## monoclinic Mn2Pd8Te (space group No. 12)
r2SCAN results
stiffness coefficient c11: 228 GPa
stiffness coefficient c12: 117 GPa
stiffness coefficient c13: 105 GPa
stiffness coefficient c22: 190 GPa
stiffness coefficient c23: 135 GPa
stiffness coefficient c33: 215 GPa